First-principles data

- MFM capacitor at 0 V (ferroelectric: Pca21 Hf₀.₅Zr₀.₅O₂ (001), both electrodes: Si-terminated CoSi₂ (001)), 8 cation planes thick, ordered alloy, fluorite-type CoSi2 strained to fit the film, abrupt single-domain model, polarization counted from cubic fluorite, with 1 O removed for each outermost cation at its top interface: RPBE on r2SCAN+rVV10 geometries (remark: not checked against measurements; the electrode is strained by up to 5.1%; electrons in the film probably pin an interface's barrier) change in mean electron barrier of both interfaces on polarization reversal (Pup − P_down) -0.62 eV
- wurtzite-phase AlN(0001) layer between two platinum (111) contacts held at the same potential, 8 cation planes thick, fcc Pt strained to fit the film, abrupt single-domain model, with 2/3 N added for each outermost cation at its top interface: TASK on r2SCAN+rVV10 geometries (remark: not checked against measurements; an electrode reconstructed) change in mean electron barrier of both interfaces on polarization reversal (Pup − P_down) -0.26 eV
- wurtzite Al₀.₆₇Sc₀.₃₃N(0001) film sandwiched between Ti-terminated TiN(111) electrodes under short-circuit conditions, 8 cation planes thick, ordered alloy with zigzag chains of the rarer cation, rock-salt TiN strained to fit the film, single domain, with Mg in place of all the outermost cations at its top interface: PBEsol on r2SCAN+rVV10 geometries (remark: not checked against measurements; the electrode is strained by up to 5.6%; an interface reacted) change in mean electron barrier of both interfaces on polarization reversal (Pup − P_down) -0.75 eV, energy per unit area for upward polarization relative to downward 0.11 J m⁻²
- shorted ferroelectric capacitor with P4mm PbTiO₃(001) meeting the terminal Co plane of CoAl(001) at both interfaces, 16 cation planes thick, ending in TiO2 below and PbO above, CsCl-type CoAl strained to fit the film, abrupt single-domain model: LDA on r2SCAN+rVV10 geometries (remark: not checked against measurements; carriers spilled into the film in r2SCAN+rVV10, so barriers and fields reflect a pinned band edge, not the interface; sensitive to spin) change in mean electron barrier of both interfaces on polarization reversal (Pup − P_down) 0.14 eV
- orthorhombic (Pca2_1) Hf₀.₅Zr₀.₅O₂(001) ferroelectric capacitor with Ta-terminated TaN(111) electrodes at zero bias, 8 cation planes thick, ordered alloy, rock-salt TaN strained to fit the film, abrupt single-domain model, polarization counted from cubic fluorite, with 1/2 O added for each outermost cation at its top interface: RPBE on r2SCAN+rVV10 geometries (remark: not checked against measurements; an electrode reconstructed) change in mean electron barrier of both interfaces on polarization reversal (Pup − P_down) -0.16 eV, energy per unit area for upward polarization relative to downward 0.30 J m⁻²
- shorted metal-ferroelectric-metal structure of Pca2_1 Hf₀.₅Zr₀.₅O₂(111) with Ru(0001) as top and bottom electrodes, 6 cation planes thick, ordered alloy, hcp Ru strained to fit the film, abrupt single-domain model, polarization counted from cubic fluorite, with Al in place of the metal of the electrode's first plane at its top interface: r2SCAN+rVV10 (remark: not checked against measurements) change in mean electron barrier of both interfaces on polarization reversal (Pup − P_down) -0.05 eV, energy per unit area for upward polarization relative to downward 0.27 J m⁻², first-order estimate of the voltage applied to the top electrode for equal stability of both polarities -0.38 V
- wurtzite-structured AlN(0001) thin film with ruthenium (0001) top and bottom electrodes shorted together, 8 cation planes thick, hcp Ru strained to fit the film, abrupt single-domain model, with 1/3 N removed for each outermost cation at its top interface: RPBE on r2SCAN+rVV10 geometries (remark: not checked against measurements; a band edge may be pinned at the Fermi level) change in mean electron barrier of both interfaces on polarization reversal (Pup − P_down) -1.04 eV